formula	symmetry	case	theory	remark	result
ReKBr$_6$	#148	substitutional Mn on the Re site, 1 out of 4	PBEsol	doubtful: the average over energy may be far from the value at the Fermi level itself, and can even change the other way	DOS near E$_F$ (about ±0.4 eV) 0.532 states/eV per atom; spin polarisation of the electronic states near the Fermi level 51.88 %
Nb3Ir	Pm-3n	Pb substituting for Nb, 1 in 24	r2SCAN-L	-	DOS near E$_F$ (about ±0.4 eV) 0.734 states/eV per atom